Formula; Space group; Method; Calculated smallest vertical gap relative to the band gap Eg, both from DD-RSH-CAM [eV]
SbTeI; P3m1; DD-RSH-CAM with spin-orbit coupling; 0.02
alpha-BiB3O6; C2; DD-RSH-CAM with spin-orbit coupling; 0.32